Calculated properties

## Sn6AsTe3S2 (C2/m), Ti substituting for Sn (site 1 of 2), 1 in 18
PBEsol results
unit-cell parameter a: 7.365 Å
b lattice parameter: 12.74 Å
c-axis lattice parameter: 7.327 Å
average distance from the dopant site to its 6 nearest neighbors: 2.704 Å
atomic volume change ΔΩ/Ω_0: 0.087 %

## wolframite-type NiMoO4 (P2/c), P substituting for Ni, 1 in 4
r2SCAN results
remark: not the ground state; doubtful
unit-cell parameter a: 4.579 Å
b lattice parameter: 5.894 Å
c-axis lattice parameter: 4.866 Å
average distance from the dopant site to its 6 nearest neighbors: 1.975 Å
atomic volume change ΔΩ/Ω_0: 4.373 %

## Nb₂IrRh (P4/mmm), Hf-for-Nb substitution (HfNb), 1 of 16 replaced
r2SCAN results
unit-cell parameter a: 4.059 Å
c-axis lattice parameter: 3.842 Å
average distance from the dopant site to its 12 nearest neighbors: 2.859 Å
atomic volume change ΔΩ/Ω_0: 0.586 %

## Ti2NbSn (Cmcm)
r2SCAN results
unit-cell parameter a: 6.236 Å
b lattice parameter: 9.730 Å
c-axis lattice parameter: 4.744 Å
mass density: 7.092 g/cc
average nearest-neighbour interatomic distance: 2.778 Å
shortest interatomic distance: 2.764 Å